compound  system  functional  isotropic ¹¹B hyperfine coupling constant [MHz]  axial part b of the boron-11 hyperfine tensor (where A∥ = a + 2b) [MHz]  nuclear quadrupole coupling constant of ¹¹B [MHz]  Voronoi spin population of the atom [electrons]
h-boron nitride  defect pair of a N-on-B antisite defect and a B vacancy defect, at the measured lattice, charge -2, spin 1/2, about C1 symmetry, nucleus: B with 3 N at 1.42 to 1.52 Å, 2.55 Å from the atom with the most spin  PBEsol on HSE06 geometries  2.47  -1.33  3.43  0.030